Formula  System  Theory  Remark  e31 piezoelectric coefficient [C m⁻²]  e15 piezoelectric coefficient [C m⁻²]  Clamped-film piezoelectric coefficient e31,f [C m⁻²]
wurtzite ZnO alloyed with Na and Y at 16.7% and 16.7% of the cation sites, respectively  stress-free, one quasi-random Zn32Na8Y8O48 cell, single domain  LDA  not checked against measurements  -0.64  -0.51  -1.50